| Crystal | Symmetry | Case | Theory | Remark | Result |
|---|---|---|---|---|---|
| ordered Hf<sub>0.75</sub>Zr<sub>0.25</sub>S<sub>0.5</sub>Se<sub>1.5</sub> | #8 | neutral selenium vacancy (site 1 of 4), 36-atom cell | r2SCAN+D3(BJ) | - | average displacement of first-nearest-neighbor atoms away from the defect site 0.363 Å; maximum host-atom displacement 0.366 Å |
| TaWMo<sub>2</sub>Se<sub>8</sub> | #8 | neutral native molybdenum interstitial, 24-atom cell, from the pure elements | OFR2 | doubtful: it includes the strain energy of another functional's geometry | formation energy 1.55 eV |
| SrPd<sub>5</sub>Bi<sub>2</sub> | - | slab model of the (001) surface, about 12 Å thick (on the ordered crystal's own axes) | HSE06 hybrid DFT | - | density of states within about 0.2 eV of the Fermi energy 0.406 states/eV per atom |
| TiPdGe | #186 | (11-20) facet, 8.4 Å film | r2SCAN meta-GGA | - | vacuum work function 4.37 eV |